| Compound | Symmetry | Case | lab value | Theory | Result |
|---|---|---|---|---|---|
| Nb3VCN3 | Pmm2 | +2% uniaxial strain along [010] | - | PET-OMAD-S (machine-learned potential) | energy relative to the unstrained cell 6.238 meV/atom; uniaxial stress, positive in tension 9.435 GPa |
| orthorhombic Ti2NbTaSi4 | Pmmm | (010) plane strained biaxially by +1.6%, remaining dimensions unchanged | - | GGA-PBEsol | density of states within about 0.2 eV of the Fermi level 0.561 states/eV per atom |
| zinc-blende beryllium selenide | - | - | band gap = 4.2 eV | PBEsol+SOC | computed band gap 2.33 eV |
| trigonal CsBiRe2O8 | P-3m1 | -1.5% biaxial strain parallel to (0001) | - | r²SCAN | lattice constant a 5.826 Å; lattice constant c 8.865 Å; density 5.368 g/cm³; mean distance to the nearest neighbour 1.940 Å; shortest distance from O to its first shell of neighbours 1.745 Å; longest distance from O to its first shell of neighbours 1.781 Å |